Calculated properties

Formula, Space group, System, Method, Remark, Result
rhombohedral PtAgF6, R-3, "oxygen incorporated on the fluorine sublattice (OF), 1 of 24 replaced", MVS, -, D(E) averaged from about 0.4 eV below to about 0.4 eV above E_F 0.642 states/eV per atom
tetragonal Sr2AuAl7, P4mm, "gallium incorporated on the aluminum sublattice (GaAl) (site 1 of 5), 1 of 28 replaced", r2SCAN+rVV10, -, D(E) averaged from about 0.4 eV below to about 0.4 eV above E_F 0.275 states/eV per atom
Y6CoSn2, P31m, -, HISS, -, D(E) averaged from about 0.4 eV below to about 0.4 eV above E_F 0.882 states/eV per atom
alpha-iron disilicide, -, "arsenic incorporated on the silicon sublattice (AsSi), 1 of 16 replaced", HISS, "doubtful: the cells may be in different spin or electronic states, so their differences needn't come from the stated change", D(E) averaged from about 0.4 eV below to about 0.4 eV above E_F 0.090 states/eV per atom
tetragonal BaZn6Si2, P4/mmm, "mercury incorporated on the zinc sublattice (HgZn) (12-fold site), 1 of 24 replaced", r²SCAN, doubtful, D(E) averaged from about 0.4 eV below to about 0.4 eV above E_F 0.256 states/eV per atom
monoclinic Cu4Ag2Al9, C2, -, PBEsol, -, D(E) averaged from about 0.4 eV below to about 0.4 eV above E_F 0.316 states/eV per atom; ΔE_mix vs. Immm Ag2Al3 and Immm Cu2Al3 15.50 meV per atom
Ba3Mg4Zn4, I-42m, "neutral Mg-on-Zn antisite, 33-atom cell", MS0, -, D(E) averaged from about 0.4 eV below to about 0.4 eV above E_F 0.770 states/eV per atom
NbIr, P4/mmm, "V substituting for Nb, 1 in 16", r²SCAN, -, D(E) averaged from about 0.4 eV below to about 0.4 eV above E_F 0.795 states/eV per atom